| compound | system | theory | remark | result |
|---|---|---|---|---|
| H12Si108 model of a-Si:H with 10% H | reaction Si-Si + H2S → Si-SH + H-Si of one molecule with one Si-Si bond, at one 2.45 Å bond picked for a low product, with the attacked Si bonded to 1 H and 3 Si, and the leaving Si to 4 Si at angles of 109°, 119° and 122° to the bond | r2SCAN on r2SCAN+rVV10 geometries | barely checked against measurements; a learned potential made the glass; other bonds change too; some cells of the glass have a lower form; probably about 0.2 eV too low, to judge by coupled cluster on molecules | transition-state energy (relative to the free gas and the empty glass) 1.53 eV |
| Al3O3N (amorphous) | reaction Al-N + NH3 → Al-NH2 + H-N of one molecule with one Al-N bond, one typical bond, r(Al–N) = 1.91 Å, CN(attacked Al) = 1 O + 3 N, CN(leaving N) = 4 Al, θ at N = 87°, 113°, 114° relative to the bond | PBE0-D3(BJ) on r2SCAN+rVV10 geometries | barely checked against measurements; a learned potential made the glass; other bonds change too; probably about 0.2 eV too low, to judge by coupled cluster on molecules; the search is unsure in glasses with a metal; the attacked bond doesn't fully break | transition-state energy (relative to the free gas and the empty glass) 3.21 eV |
| amorphous Hf2Si2O5N2 | reaction Si-N + HCl → Si-Cl + H-N of one molecule with one Si-N bond, at one 1.72 Å bond picked as typical, with the attacked Si bonded to 2 O and 2 N, and the leaving N to 3 Si at angles of 109° and 128° to the bond | PBE0-D3(BJ) on r2SCAN+rVV10 geometries | barely checked against measurements; a learned potential made the glass; other bonds change too; probably about 0.2 eV too low, to judge by coupled cluster on molecules; the search is unsure in glasses with a metal; the attacked bond doesn't fully break | transition-state energy (relative to the free gas and the empty glass) 2.04 eV |
| WO3 (amorphous) | reaction W-O + H2 → W-H + H-O of one molecule with one W-O bond, minimum encountered when sampling such bonds | rev-vdW-DF2 on r2SCAN+rVV10 geometries | barely checked against measurements; a learned potential made the glass; its cells are open ones, with large voids; probably about 0.2 eV too low, to judge by coupled cluster on molecules; the search is unsure in glasses with a metal; reducing the cations instead may be far more favourable; may be too high, as the bonds picked for it gave no value; the attacked bond doesn't fully break | transition-state energy (relative to the free gas and the empty glass) 1.36 eV |
| Ge(111), with one H on each top Ge atom | etch step I(g) → I (on its neighbour Ge), with the surface's Ge-Ge parted (the first reaction of I• near the Ge-Ge back bond of (*Ge)GeI3; once the site has reacted with 2 HI), 1.25 nm² cell | r2SCAN+rVV10 | this method missed its lab check on barriers; a barrierless path may exist; another bond may react more easily; its electronic state is in doubt; semilocal DFT tends to lower or remove radicals' barriers; without the halogen atom's spin-orbit coupling | transition-state energy (relative to the separated reactants) -0.55 eV |
| amorphous TiO2 | reaction Ti-O + CH3OH → Ti-OCH3 + H-O of one molecule with one Ti-O bond, at one 1.97 Å bond picked as typical, with the attacked Ti bonded to 6 O, and the leaving O to 3 Ti at angles of 102° and 145° to the bond | PBE0-D3(BJ) on r2SCAN+rVV10 geometries | barely checked against measurements; a learned potential made the glass; other bonds change too; probably about 0.2 eV too low, to judge by coupled cluster on molecules; the search is unsure in glasses with a metal; the attacked bond doesn't fully break | transition-state energy (relative to the free gas and the empty glass) 3.15 eV |
| amorphous SiO_x (x = 1.75) in a supercell of composition Si40O70 | reaction Si-O + HBr → Si-Br + H-O of one molecule with one Si-O bond, one typical 1.63 Å bond, attacked Si coordination: 3 O + 1 Si, leaving O coordination: 2 Si, angle at leaving O: 147° | PBE0-D3(BJ) on r2SCAN+rVV10 geometries | barely checked against measurements; the glass is a bond-switching model; probably about 0.2 eV too low, to judge by coupled cluster on molecules; the attacked bond doesn't fully break; a higher saddle may lie on the way | transition-state energy (relative to the free gas and the empty glass) 1.54 eV; activation barrier (from the molecule's lowest state beside the bond) 0.76 eV |
| InGaZnO4 (amorphous) | reaction Zn-O + H2 → Zn-H + H-O of one molecule with one Zn-O bond, minimum encountered when sampling such bonds | r2SCAN on r2SCAN+rVV10 geometries | barely checked against measurements; a learned potential made the glass; probably about 0.2 eV too low, to judge by coupled cluster on molecules; the search is unsure in glasses with a metal; reducing the cations instead may be far more favourable | transition-state energy (relative to the free gas and the empty glass) 0.95 eV |
| organosilicate glass (SiCOH) with CH3/Si = 1/3 (Si30C10O55H30 model) | reaction Si-O + H2S → Si-SH + H-O of one molecule with one Si-O bond, minimum encountered when sampling such bonds | r2SCAN on r2SCAN+rVV10 geometries | barely checked against measurements; the glass is a bond-switching model; probably about 0.2 eV too low, to judge by coupled cluster on molecules | transition-state energy (relative to the free gas and the empty glass) 1.43 eV |
| hydrogenated amorphous silicon carbide (SiC:H) with 42% H (modelled as Si40C44H60) | reaction Si-C + H2S → Si-SH + H-C of one molecule with one Si-C bond, lowest found in a search over such bonds | rev-vdW-DF2 on r2SCAN+rVV10 geometries | barely checked against measurements; the glass is a bond-switching model; probably about 0.2 eV too low, to judge by coupled cluster on molecules | transition-state energy (relative to the free gas and the empty glass) 1.34 eV |
| F-terminated bixbyite In2O3(111) (3.4 F nm⁻²) | ligand transfer F* + Al(CH3)3 → CH3* + AlF(CH3)2, which hands CH3 to a top In atom (originally bonded to 3 O and 3 F; already with 2 CH3 in place of as many F; already 2.7 Å from its original site), simulation cell with a 1.78 nm² cross-section parallel to the surface | HSE06-D3(BJ)//r2SCAN+rVV10 | r2SCAN+rVV10 missed its lab check on barriers; a higher saddle may lie on the way | transition-state energy (relative to the separated reactants) -1.13 eV |
| amorphous GeS2 | reaction S-S + HBr → S-Br + H-S of one molecule with one S-S bond, at one 2.06 Å bond picked for a low transition state, with the attacked S bonded to 1 S and 1 Ge, and the leaving S to 2 S at an angle of 107° to the bond | r2SCAN on r2SCAN+rVV10 geometries | barely checked against measurements; a learned potential made the glass; probably about 0.2 eV too low, to judge by coupled cluster on molecules; the highest of 3 saddles; a higher saddle may lie on the way | transition-state energy (relative to the free gas and the empty glass) 1.18 eV; activation barrier (from the molecule's lowest state beside the bond) 1.23 eV |
| La2O3 (amorphous) | reaction La-O + NH3 → La-NH2 + H-O of one molecule with one La-O bond, one La–O bond (2.55 Å, chosen for a low saddle-point energy), La under attack 6-fold coordinated by O, leaving O 4-fold by La at 89°, 94° and 122° to the bond | PBE0-D3(BJ) on r2SCAN+rVV10 geometries | barely checked against measurements; a learned potential made the glass; other bonds change too; probably about 0.2 eV too low, to judge by coupled cluster on molecules; the search is unsure in glasses with a metal; the attacked bond doesn't fully break | transition-state energy (relative to the free gas and the empty glass) -0.14 eV |
| α-quartz SiO2(10-10) with 7.6 vicinal silanols per 100 Å² | etch step (*O)3Si(OH) + HF(g) + HF(g) → (*O)3SiF + HF(g) + H2O(g) (HF replacing OH, with a second HF as the proton's relay), computational cell spanning 1.31 nm² in the surface plane | RPBE//r2SCAN+rVV10 | r2SCAN+rVV10 missed its lab check on barriers | transition-state energy (relative to the separated reactants) 0.85 eV |
| amorphous Si42C10O64 cell representing H-free SiOC with 9 at.% C | reaction Si-O + CH3OH → Si-OCH3 + H-O of one molecule with one Si-O bond, local geometry of one site selected for a low transition state: Si–O 1.67 Å, Si–O–Si 133°, 4 O nearest neighbours at the attacked Si, 2 Si at the leaving O | r2SCAN on r2SCAN+rVV10 geometries | barely checked against measurements; the glass is a bond-switching model; probably about 0.2 eV too low, to judge by coupled cluster on molecules | transition-state energy (relative to the free gas and the empty glass) -0.12 eV |
| a-SiOCN (11 at.% H, Si40O40N18C10H14 supercell) | reaction Si-N + H2S → Si-SH + H-N of one molecule with one Si-N bond, at one 1.74 Å bond picked for a low transition state, with the attacked Si bonded to 1 O, 1 N and 2 C, and the leaving N to 1 H and 2 Si at angles of 113° and 121° to the bond | PBE0-D3(BJ) on r2SCAN+rVV10 geometries | barely checked against measurements; the glass is a bond-switching model; probably about 0.2 eV too low, to judge by coupled cluster on molecules; the attacked bond doesn't fully break | transition-state energy (relative to the free gas and the empty glass) 0.29 eV; activation barrier (from the molecule's lowest state beside the bond) 0.75 eV |
| bare rutile SnO2(110) | reaction Hf(NMe2)4 → Hf(NMe2)3* + NMe2* (dissociative adsorption), 1.29 nm² cell | rev-vdW-DF2//r2SCAN+rVV10 | r2SCAN+rVV10 missed its lab check on barriers; a higher saddle may lie on the way; charge probably enters the slab's conduction band, so it's sensitive to the k-mesh and method; its electronic state is in doubt; sensitive to the slab's thickness; the saddle covers only a later part of the step | transition-state energy (relative to the separated reactants) -3.34 eV |
| amorphous SiO_x (x = 1.5) in a supercell of composition Si44O66 | reaction Si-Si + HCl → Si-Cl + H-Si of one molecule with one Si-Si bond, for a typical Si–Si bond of 2.33 Å, with 3 O and 1 Si neighbors on the attacked atom and 1 O and 3 Si on the leaving atom, whose other bonds make angles of 104°, 108° and 114° with this bond | r2SCAN on r2SCAN+rVV10 geometries | barely checked against measurements; the glass is a bond-switching model; other bonds change too; probably about 0.2 eV too low, to judge by coupled cluster on molecules | transition-state energy (relative to the free gas and the empty glass) 1.82 eV; activation barrier (from the molecule's lowest state beside the bond) 1.78 eV |
| Si(100)(2×1)-Cl, one Cl atop each dimer atom | etch step (*Si)2(*SiCl)SiCl + Br(g) → Si-Br-Si, with the radical bridging the two atoms whose bond has parted (Br• breaking the Si-Si dimer bond), simulation cell with a 1.18 nm² cross-section parallel to the surface | r2SCAN+rVV10 | this method missed its lab check on barriers; a barrierless path may exist; other bonds change too; semilocal DFT tends to lower or remove radicals' barriers; the path was followed in a higher electronic state; the saddle covers only part of the step; without the halogen atom's spin-orbit coupling | transition-state energy (relative to the separated reactants) -0.11 eV |
| LaAlO3 (amorphous) | reaction Al-O + CH3OH → Al-OCH3 + H-O of one molecule with one Al-O bond, mean value for 2 representative bonds | rev-vdW-DF2 on r2SCAN+rVV10 geometries | barely checked against measurements; a learned potential made the glass; probably about 0.2 eV too low, to judge by coupled cluster on molecules; the search is unsure in glasses with a metal; many such bonds gave no path; the molecule may have easier ways to react; at some sites the attacked bond doesn't fully break; at some sites a higher saddle may lie on the way | transition-state energy (relative to the free gas and the empty glass) 3.19 eV |
| La2Si2O7 (amorphous) | reaction Si-O + H2 → Si-H + H-O of one molecule with one Si-O bond, at one 1.59 Å bond of the attacked SiO4 unit, selected for low transition-state energy, the leaving O bound to 1 Si and 2 La at 94° and 114° from the bond | PBE0-D3(BJ) on r2SCAN+rVV10 geometries | barely checked against measurements; a learned potential made the glass; other bonds change too; probably about 0.2 eV too low, to judge by coupled cluster on molecules; the search is unsure in glasses with a metal; the attacked bond doesn't fully break | transition-state energy (relative to the free gas and the empty glass) 1.07 eV; activation barrier (from the molecule's lowest state beside the bond) 1.17 eV |
| Si4O5N2 (amorphous) | reaction Si-O + H2 → Si-H + H-O of one molecule with one Si-O bond, one bond chosen as representative, 1.65 Å long, coordination 2 O + 2 N at the attacked Si and 2 Si at the leaving O, angle at that O 139° | PBE0-D3(BJ) on r2SCAN+rVV10 geometries | barely checked against measurements; a learned potential made the glass; probably about 0.2 eV too low, to judge by coupled cluster on molecules; the highest of 2 saddles | transition-state energy (relative to the free gas and the empty glass) 2.59 eV; activation barrier (from the molecule's lowest state beside the bond) 2.49 eV |
| surface-fluorinated β-Ga2O3(010), 11.6 F nm⁻² | ligand transfer F* + Al(CH3)3 → CH3* + AlF(CH3)2, which hands CH3 to a top Ga atom (originally bonded to 3 F and 2 O), simulation cell with a 1.37 nm² cross-section parallel to the surface | HSE06-D3(BJ)//r2SCAN+rVV10 | r2SCAN+rVV10 missed its lab check on barriers; a bond has opened before the start, over an unknown barrier; the saddle may be that of another motion; the surface is metastable, as it has a lower form | transition-state energy (relative to the separated reactants) -2.17 eV; reverse barrier (from the adsorbed products) 0.72 eV |
| Si46N32C26H28 model of a-SiCN:H at 21 at% H | reaction Si-H + HCl → Si-Cl + H2 of one molecule with one Si-H bond, for one reaction site picked to give a low-energy transition state, where H bonded to 1 Si is displaced from Si bonded to 1 H and 3 C, breaking a 1.49 Å bond | r2SCAN+rVV10 | barely checked against measurements; the glass is a bond-switching model; this glass's gap and easiest reactions may be those of defects; probably about 0.2 eV too low, to judge by coupled cluster on molecules | transition-state energy (relative to the free gas and the empty glass) 0.75 eV; activation barrier (from the molecule's lowest state beside the bond) 1.00 eV |
| borophosphosilicate glass (BPSG) with 3 B and 2 P atoms per 14 Si atoms (Si28B6P4O75 cell) | reaction Si-O + H2S → Si-SH + H-O of one molecule with one Si-O bond, mean value for 3 representative bonds | r2SCAN+rVV10 | barely checked against measurements; the glass is a bond-switching model; probably about 0.2 eV too low, to judge by coupled cluster on molecules | transition-state energy (relative to the free gas and the empty glass) 2.18 eV; activation barrier (from the molecule's lowest state beside the bond) 2.01 eV |
| amorphous SiO2 with one OH group to six Si (modelled as Si36O75H6) | reaction Si-OH + H2S → Si-SH + H2O of one molecule with one Si-OH bond, at one 1.61 Å bond picked as typical, with the attacked Si bonded to 4 O, and the leaving O to 1 H and 1 Si at an angle of 117° to the bond | r2SCAN+rVV10 | barely checked against measurements; the glass is a bond-switching model; probably about 0.2 eV too low, to judge by coupled cluster on molecules; the highest of 2 saddles; a higher saddle may lie on the way | transition-state energy (relative to the free gas and the empty glass) 1.56 eV; activation barrier (from the molecule's lowest state beside the bond) 1.83 eV |
| OSG (SiCOH) with one methyl group per Si atom (modeled as Si22C22O33H66) | reaction Si-O + H2S → Si-SH + H-O of one molecule with one Si-O bond, minimum encountered when sampling such bonds | r2SCAN on r2SCAN+rVV10 geometries | barely checked against measurements; the glass is a bond-switching model; probably about 0.2 eV too low, to judge by coupled cluster on molecules | transition-state energy (relative to the free gas and the empty glass) 1.60 eV |
| clean β2(2×4) reconstruction of GaAs(001) | reaction Sb(CH3)3(g) → Sb(CH3)2* + CH3* (dissociative adsorption) at the two atoms of one dimer (bare As and bare As), one of the top dimers, in-plane cell area 2.55 nm² | RPBE//r2SCAN+rVV10 | r2SCAN+rVV10 missed its lab check on barriers; a higher saddle may lie on the way | transition-state energy (relative to the separated reactants) 2.65 eV; reverse barrier 1.00 eV |